1. Ge2Si (space group I4/mmm, no. 139): DFT-r2SCAN volume 18.9 Å3/atom
2. Mn2SnS4 (space group Cmmm, no. 65), +2.4% isotropic strain within the (001) plane: DFT-PBE largest on-site spin moment 4.036 μB
3. α-FeSO4 (space group Cmcm), spins ferromagnetic: LAK largest on-site spin moment 3.697 μB [expt.: FeSO4 (orthorhombic, Cmcm): ordered moment 4.1 μB (for Fe, 4.2 K)]
4. Cd4SnSe5 (space group I4/mmm): PET-OMat-S (machine-learned potential) Hill shear modulus 27.04 GPa, VRH Young's modulus 69.67 GPa, elastic stiffness c11 87.73 GPa, elastic stiffness c12 41.55 GPa, elastic stiffness c13 33.72 GPa, elastic stiffness c33 100.7 GPa
5. InMnBr3 (space group R3m, no. 160): DFT-PBEsol (remark: not the ground state; doubtful) average electron effective mass 1.39 m_0
6. Zn4S3Te (space group Cm, no. 8), at a pressure of 8 GPa: B3PW91 calculated bandgap energy 2.31 eV
7. In5P3As2 (space group R3m, no. 160), +1% [0001] uniaxial strain: DFT-PBEsol a-axis lattice constant 4.207 Å, unit cell dimension c 52.17 Å, density 5.088 g/cm3, mean nearest-neighbor separation 2.576 Å, d_min(P–first shell) 2.558 Å, maximum first-shell bond length around phosphorus 2.570 Å
8. BaSr2Zr3O9 (space group P-3m1, no. 164): MACE-MPA-0 (machine-learned potential) lowest optical phonon frequency at Γ (imaginary shown as negative) -134.8 cm⁻¹